DFT results

When Cu substituting for Ta in M-YTaO4 in C2/c (12.5% Cu) is calculated with GGA-PBEsol, the M_tot per cell is 2 Bohr magnetons and the maximum spin magnetic moment on a single atom is 0.555 Bohr magnetons.